We ran DFT-r2SCAN on the (010) surface of lanthanum tungsten boride LaWB4 in Cmmm and found that its surface energy is 2.09 J/m2. We ran HSE06+D3 on Ga16W2O24Se3S in Cm and found that its theoretical least direct gap is 2.17 eV, its density is 6.67 g/cm³ and its energy above competing phases is 38 meV/atom. We ran DFT-r2SCAN on Sc5CS4 in I4/m and found that its resistivity at 300 K of a square wire 8 nm wide in r2SCAN, with any correction for spin-orbit coupling is 32.8 μΩ cm, its Drude lifetime of the electrons at 300 K in r2SCAN, with any correction for spin-orbit coupling is 9.4 fs, its phonon-limited resistivity at 77 K by Ziman's formula is 2.69 μΩ cm, its plasma energy in r2SCAN, with any correction for spin-orbit coupling is 4.59 eV, its rise of the phonon-limited resistivity with temperature at 300 K in r2SCAN, with any correction for spin-orbit coupling is 0.398 % per K and its ratio of the highest to the lowest resistivity by direction in r2SCAN, with any correction for spin-orbit coupling is 1.10. When the cesium silver indium telluride Cs2Ag3In5Te10 in C2/c (temperature: 300) is calculated with Boltzmann equation in PET-MAD, on a structure that the potential relaxed and DFT didn't, the share of the lattice thermal conductivity that is tunnelling between modes at 300 K by the Boltzmann equation in a learned potential is 41.75 %, the share of the heat-carrying phonons' scattering that is by four-phonon collisions at 300 K by the Boltzmann equation in a learned potential is 15.5 %, the free path beyond which half of the heat is carried at 300 K by the Boltzmann equation in a learned potential is 24.4 nm, the lattice thermal conductivity along a at 300 K by the Boltzmann equation in a learned potential is 0.38 W/(m K), the lattice thermal conductivity along b at 300 K by the Boltzmann equation in a learned potential is 0.45 W/(m K) and the lattice thermal conductivity along c at 300 K by the Boltzmann equation in a learned potential is 0.22 W/(m K). We ran TASK on 2H-GaS and found that its theoretical excess of the least direct gap over the band gap in TASK is 0.49 eV. We ran DFT-r2SCAN on GeO2 in C2/c and found that its bulk modulus is 88 GPa. In the lab, GeO2 (rutile, P42/mnm) shows a bulk modulus of 265 GPa (single crystal, isothermal, K' assumed 4, diamond anvil cell XRD). When the magnesium tin sulfide MgSn2S4 in Fd-3m is calculated with DFT-r2SCAN, the width of the clear window above the lowest plasmon is 1.08 eV, the width of the hyperbolic range of photon energy is 0.00 eV, the chroma C* is 13, the lightness L* is 57, the redness a* is -1 and the yellowness b* is -13. We ran r²SCAN+rVV10 on SrSn2Sb2 in R-3m and found that its density is 5.88 g/cm³, its energy above competing phases is -7 meV/atom, its cohesive energy is 3.40 eV/atom and its states at Fermi level is 0.03 per eV per atom. We ran Boltzmann equation in PET-MAD, on a structure that the potential relaxed and DFT didn't on ordered Mg0.5Zn0.5S in P3m1 (temperature: 300) and found that its share of the lattice thermal conductivity that is tunnelling between modes at 300 K by the Boltzmann equation in a learned potential is 0.36 %, its share of the heat-carrying phonons' scattering that is by four-phonon collisions at 300 K by the Boltzmann equation in a learned potential is 9.9 %, its free path beyond which half of the heat is carried at 300 K by the Boltzmann equation in a learned potential is 125.6 nm, its lattice thermal conductivity along a at 300 K by the Boltzmann equation in a learned potential is 19.01 W/(m K), its lattice thermal conductivity along b at 300 K by the Boltzmann equation in a learned potential is 19.01 W/(m K) and its lattice thermal conductivity along c at 300 K by the Boltzmann equation in a learned potential is 15.73 W/(m K). When GeSi4C5 in Imm2 is calculated with DFT-r2SCAN, the shear modulus is 194 GPa and the Young's modulus is 450 GPa. We ran DFT-r2SCAN on the (100) surface of SrOs3RhB4 in P2 and found that its surface energy is 1.86 J/m2. We ran DFT-r2SCAN on γ-Bi2Sn2O7 (210) (remark: may be polar) and found that its surface energy is 1.24 J/m2. We ran DFT-HSE06 on WMoTe4 in P-6m2 and found that its formation energy is -0.23 eV/atom. When the (21-31) surface of Ta2N in P-31m is calculated with DFT-r2SCAN, the surface energy is 2.82 J/m2. When ZnPdO3 in R-3 is calculated with r²SCAN+rVV10, the density is 6.96 g/cm³, the energy above competing phases is 21 meV/atom and the cohesive energy is 3.93 eV/atom. When the indium molybdenum sulfide In2MoS2 in P6_3/mmc is calculated with vdW-DF-cx, the density is 6.04 g/cm³, the energy above competing phases is 65 meV/atom and the states at Fermi level is 0.27 per eV per atom. When the sodium hafnium fluoride Na2HfF6 in P-62m is calculated with DFT-r2SCAN, the formation energy is -3.67 eV/atom. When the lithium zirconium nitride Li2Zr3N4 in R-3m is calculated with DFT-r2SCAN, the density is 5.77 g/cm³, the energy above competing phases is 14 meV/atom, the cohesive energy is 5.95 eV/atom and the states at Fermi level is 0.23 per eV per atom. We ran r²SCAN+rVV10 on NaPtSeS in C2/m and found that its volume is 19.4 Å³/atom. We ran r²SCAN+rVV10 on zincblende SiC and found that its density is 3.23 g/cm³, its energy above competing phases is -324 meV/atom and its cohesive energy is 6.59 eV/atom. When SiC (F-43m) is measured, the density is 3.2 g/cm³ (3C, 300 K) and the cohesive energy is 6.15 eV per atom (zincblende). When Hg3TeO6 in Ia-3 (temperature: 300) is calculated with Boltzmann equation in PET-MAD, on a structure that the potential relaxed and DFT didn't, the share of the lattice thermal conductivity that is tunnelling between modes at 300 K by the Boltzmann equation in a learned potential is 20.00 %, the share of the heat-carrying phonons' scattering that is by four-phonon collisions at 300 K by the Boltzmann equation in a learned potential is 7.0 %, the free path beyond which half of the heat is carried at 300 K by the Boltzmann equation in a learned potential is 52.7 nm, the lattice thermal conductivity along a at 300 K by the Boltzmann equation in a learned potential is 1.70 W/(m K), the lattice thermal conductivity along b at 300 K by the Boltzmann equation in a learned potential is 1.70 W/(m K) and the lattice thermal conductivity along c at 300 K by the Boltzmann equation in a learned potential is 1.70 W/(m K). When the zirconium iron nickel antimonide Zr2FeNiSb2 in I-42d (temperature: 600, bands: hse06, doping: 21) is calculated with r²SCAN's bands fitted to HSE06's (with spin-orbit coupling), the band gap of the bands used, in HSE06 with spin-orbit coupling, negative for an overlap is 0.91 eV. We ran DFT-r2SCAN on the technetium carbide Tc4C in R-3m and found that its bulk modulus is 330 GPa. When BaCaMgWN4 in P2_1/c is calculated with DFT-r2SCAN, the lattice thermal conductivity along a at 300 K by the Boltzmann equation in r2SCAN is 3.13 W/(m K), the lattice thermal conductivity along b at 300 K by the Boltzmann equation in r2SCAN is 4.97 W/(m K), the lattice thermal conductivity along c at 300 K by the Boltzmann equation in r2SCAN is 3.60 W/(m K), the free path beyond which half of the heat is carried at 300 K by the Boltzmann equation in r2SCAN is 32.3 nm, the mean lattice thermal conductivity with one isotope of each element at 300 K by the Boltzmann equation in r2SCAN is 3.90 W/(m K) and the share of the heat-carrying phonons' scattering that is by four-phonon collisions at 300 K by the Boltzmann equation in r2SCAN is 7.4 %.